{"formula": "Mg2V2C", "sg": "P-3m1", "xc": "LDA", "net magnetic moment μ [Bohr magnetons per atom]": 0.00}
{"formula": "CsTa5W10SnSb2", "sg": "C2/m", "xc": "r2SCAN+rVV10", "E_f [eV atom⁻¹]": -0.11}
{"formula": "Ba3Ge4", "sg": "P42/mnm", "xc": "PBEsol", "bulk modulus [GPa]": 40}
{"formula": "Mg2Ti6C7", "sg": "Fm-3m", "xc": "r2SCAN", "cell volume per atom [Å3/atom]": 11.2}
{"formula": "Ba4Al6O12Te", "sg": "I-43m", "case": "substitutional N on the O site", "xc": "the study of a defect (r2SCAN, against HSE06's band edges)", "defect formation energy at mid-gap under the most favorable growth conditions [eV]": 1.48}
{"formula": "NdHoSiO4Te", "sg": "Pbcm", "xc": "r2SCAN", "shear elastic modulus [GPa]": 61, "Young's modulus of elasticity [GPa]": 156}
{"formula": "chalcopyrite-type ZnSiP2", "xc": "HSE06", "theoretical min. direct gap [eV]": 2.00, "density [g/cc]": 3.38, "formation energy with respect to competing phases [meV per atom]": -146, "experiment": "smallest direct gap = 2.96 eV (300 K, electroreflectance), density = 3.39 g/cm³ (X-ray)"}
{"formula": "SiBCP", "sg": "R3m", "case": "(01-12)-oriented surface", "xc": "r2SCAN+rVV10", "remark": "may be polar", "surface energy σ [J m-2]": 2.42}
{"formula": "Ca3MgSnTe5", "sg": "P63mc", "xc": "r2SCAN+rVV10", "density [g/cc]": 4.85, "atomization energy per atom [eV atom⁻¹]": 3.83}
{"formula": "NaSbSe2", "sg": "C2/c", "case": "(110)-oriented surface", "xc": "r2SCAN+rVV10", "E_vac − E_VBM [eV]": 4.26}
{"formula": "Hf2V3N5", "sg": "C2/m", "xc": "r2SCAN", "cell volume per atom [Å3/atom]": 10.4}
{"formula": "Cs4TeO5", "sg": "C2", "xc": "r2SCAN", "density [g/cc]": 5.04, "formation energy with respect to competing phases [meV per atom]": -72, "atomization energy per atom [eV atom⁻¹]": 3.46}
{"formula": "CaPt8", "sg": "I4/mmm", "xc": "r2SCAN", "shear elastic modulus [GPa]": 79, "Young's modulus of elasticity [GPa]": 211}
{"formula": "MgAg6Al2", "sg": "P-3m1", "case": "(01-13)-oriented surface", "xc": "r2SCAN", "surface energy σ [J m-2]": 0.77}
{"formula": "Ac3SbTe3", "sg": "P213", "case": "neutral Te vacancy defect, Te-rich", "xc": "r2SCAN+rVV10", "E_form [eV]": 3.97}
{"formula": "chalcopyrite-type CuPN2", "xc": "r2SCAN", "density [g/cc]": 5.32, "formation energy with respect to competing phases [meV per atom]": 16, "atomization energy per atom [eV atom⁻¹]": 4.48}